reaction Mo(EtCp)* + H* → Mo* + EtCpH* on Mo(110), EtCpH: 1-ethylcyclopentadiene
functional: r²SCAN+rVV10//rev-vdW-DF2
remark: this method puts whole depositions too far uphill
reaction energy with each species adsorbed separately: 0.77 eV

CH3N(C)CHCH2N(CH2)CH2* fragmentation step giving CH3N(C)CHCH2* + CH2NCH2* on a CoAl(110) slab with an Al/Co mixed termination
functional: rev-vdW-DF2
remark: not checked against measurements
reaction energy with each species adsorbed separately: -0.56 eV